Computed values

methylated amorphous SiO$_2$ as a model for SiOCH, with 2.8 Si–CH$_3$ nm⁻² and 1.4 OH nm⁻², tricarbonyl(trimethylenemethane)ruthenium adsorbed on a full inhibitor layer of butyl(dimethylamino)dimethylsilane (bound by SiMe2(nBu)(NMe2) + H* → SiC6H15* + C2H7N; 0.7 per nm²), 1.45 nm² surface unit cell; ωB97M-V//r²SCAN+rVV10 (remark: not checked against measurements; one patch of a glass that a learned potential made; the slab may have a lower form); molecular adsorption energy (negative if bound) -0.70 eV
gaseous HfCl, name: hafnium monochloride; ωB97M-V//ωB97X-D3(BJ) (remark: spin-contaminated); Hf 5d share of the orbital emptied by vertical ionization 79 %; Hf 6s share of the orbital emptied by vertical ionization 11 %; share of the orbital emptied by vertical ionization that lies outside the free atoms' occupied shells 10 %; root-mean-square radius of the orbital emptied by vertical ionization 1.4 Å
Si-O bond-breaking step in wet etching of low-k SiCOH (modeled by the Si(CH$_3$)$_3$-OSiH$_3$ cluster) by H$_3$PO$_4$ in water, 3 additional explicit water molecules, 1 M etchant, direct pathway without adduct formation; ωB97M-V/SMD//B3LYP-D4 (remark: this method missed its lab check); Gibbs energy barrier at 25 °C (largest rise from the reactants or any minimum reached first) 104.7 kJ/mol; log10 of the Eyring rate per bond in s⁻¹ (25 °C, 1 mol/L of etchant) -5.5; log10 of the second-order Eyring rate constant per bond in L mol⁻¹ s⁻¹ (25 °C, dilute limit) -5.5
a-InGaZnO$_4$ model prepared by cooling at 270 K/ps, In atom (with a share of the trapped electrons; neighbours O at 2.14, 2.20, 2.23 and 2.23 Å; nearest metal Zn at 2.58 Å; 1.97 Å from the defect) at an O vacancy holding one H (charge -1; as H on metal; the missing O was bonded to 1 In, 1 Ga and 1 Zn; nearest metals Zn at 1.6 Å, In at 2.0 Å, Ga at 2.5 Å, Zn at 3.1 Å and Zn at 3.5 Å); LAK ΔSCF on r²SCAN geometries (remark: not checked against measurements; a learned potential made the glass; it may ionize in a larger cell; metals trap two of the electrons, and in HSE06 such forms are almost never as stable as charge +1; includes a lasting rearrangement of the glass; without the cell's charged background, about 0.2 eV higher per unit of positive charge); core-level In 3d binding-energy shift (relative to its element's mean in the defect-free film) -0.78 eV
bare TiN(100), reaction Mo(cht)(CO)3 → C10H7MoO3* + H* (by C-H scission, on the surface's metal atoms; Mo(cht)(CO)3 = tricarbonyl(cycloheptatriene)molybdenum), 1.16 nm² cell; optB88-vdW//r²SCAN+rVV10 (remark: r2SCAN+rVV10 missed its lab check on barriers); transition-state energy (relative to the separated reactants) -0.45 eV
dissociation of adsorbed CH$_2$CHCH$_2$O into adsorbed CHCHCH$_2$O and H on Co(0001); r²SCAN+rVV10//rev-vdW-DF2 (remark: the same calculation in rev-vdW-DF2 missed its lab check); activation barrier from the adsorbed reactant 0.84 eV
the gas-phase abstraction Ru(cymene)(tmm) + OH → Ru(cyclo[C(CH(CH3)2)CHCHC(CH2)CHCH])(tmm) + H2O, cymene: p-cymene, tmm: trimethylenemethane; ωB97X-D3(BJ); C-H distance (reacting bond in the first reactant) 1.10 Å; C-H Mayer bond order (reacting bond in the first reactant) 0.96; Hirshfeld charge on the Ru in the first reactant 0.34 e; Hirshfeld charge on the C at the reaction site in the first reactant -0.10 e
amorphous Al$_2$O$_3$ slab carrying 7.2 F atoms per nm² of surface, etch step *AlF2 + HCl(g) → *AlF2-Cl + H (on 1 O) (HCl splitting its H-Cl bond), initial bond lengths of the site's one Al: Al–F 1.65 and 1.72 Å, Al–O 1.79 and 1.82 Å, 1.11 nm² surface cell; rev-vdW-DF2//r²SCAN+rVV10 (remark: not checked against measurements; one patch of a glass that a learned potential made; one site of one small amorphous model; other bonds change too; the surface is metastable, as it has a lower form); energy of the same dissociation (from the separated reactants to its lowest product found, which may be bonded otherwise than in the equation) -1.45 eV